Computed values

| Formula | Symmetry | Functional | Result |
|---|---|---|---|
| AgI$_6$Na | P$\bar{1}$, #2 | r²SCAN | incompressibility 7 GPa |
| Li$_4$H$_{16}$As$_3$PC$_4$O$_{12}$ | P1, #1 | HISS | calculated smallest valence-to-conduction band gap at the same k-point 7.612 eV |
| Si3O4 | Pbam | r²SCAN | VRH shear modulus G 122.1 GPa; Young's modulus (Voigt–Reuss–Hill average) 294.2 GPa; isotropic Poisson ratio (VRH) 0.205; longitudinal wave speed c$_L$ in a polycrystal 9.658 km s⁻¹; polycrystalline transverse sound velocity 5.885 km s⁻¹; θ$_D$^el 899.1 K |
| HgN$_2$ | C2/m, #12 | HSE | calculated band-gap energy 1.51 eV |